With r2SCAN+rVV10, we obtain for the reaction Ti-O + H2O → Ti-OH + H-O of one molecule with one Ti-O bond in amorphous TiO2 (at one 1.77 Å bond picked as typical, with the attacked Ti bonded to 6 O, and the leaving O to 2 Ti at an angle of 155° to the bond, in the product) (remark: a learned potential made the glass; other bonds change too; the attacked bond doesn't fully break) a Bader charge on the attacked Ti atom of 2.32 e, a Bader charge q(O) of the leaving atom of -1.27 e, a Bader charge on the O atom of the molecule of -1.19 e and a Bader charge q(H) of the transferred atom of 0.64 e.